According to DFT-r2SCAN, Nb substituting for Ta in TaIrSi (space group Pnma) (1 in 8) has an energy of substitution of -0.19 eV.
At the DFT-PBEsol level, the neutral Rh vacancy (V_Rh) (site 2 of 2) in RhBa2 (space group P-3m1) (supercell of 36 atoms, under barium-rich conditions) shows an E_f of -0.66 eV.